First-principles data

Ag2HgSeCl2 in Cmc21; r2SCAN+rVV10; mean Ag Bader volume 20.8 Å³; mean Hg Bader volume 23.5 Å³; mean Se Bader volume 26.7 Å³; mean Cl Bader volume 25.7 Å³
YGeF7 in P21/c; DFT (r2SCAN); mean Y Bader volume 11.8 Å³; mean Ge Bader volume 5.4 Å³; mean F Bader volume 13.9 Å³
Ba2PtBi5 in I4mm; r2SCAN+rVV10; mean Ba Bader volume 28.8 Å³; mean Pt Bader volume 31.6 Å³; mean Bi Bader volume 36.9 Å³
C12H22Cl2CoN2O12 in P-1; r2SCAN+U+rVV10; mean N Bader volume 14.2 Å³; mean H Bader volume 3.0 Å³; mean Co Bader volume 9.3 Å³; mean C Bader volume 8.9 Å³; mean O Bader volume 17.8 Å³; mean Cl Bader volume 29.5 Å³